Computed values

[r²SCAN with HSE06's shift] glassy Zn0.43In0.3Ga0.27O1.28 (remark: a learned potential made the glass): refractive index at 633 nm = 2.051
[r²SCAN with HSE06's shift] glassy Al0.39Zn0.38B0.23O1.31 (remark: a learned potential made the glass): refractive index at 633 nm = 1.703